Simulation summary

compound; space group; system; theory; result
Al2InN4Y (11-20); R3m; slab thickness = 6.3 Å; PBE; electron affinity χ 3.53 eV
IrO4Rh; Cmmm; neutral missing oxygen atom (V_O) (next to 1 Ir and 2 Rh), supercell size: 24 atoms, reference: pure elements; MACE-MPA-0 (machine-learned potential); E_f 3.44 eV